When the reaction SbH3(g) → SbH2* + H* (dissociative adsorption) at neighbouring atoms of two dimers in one row (bare Si and bare Si) on clean Si(001)-2×1 (2.36 nm² cell) is calculated with r2SCAN+rVV10 (remark: not checked against measurements; a state with two lone dangling bonds may have a lower, spin-polarized form), the ΔE<sub>rxn</sub> from the separated reactants to the product is -2.53 eV.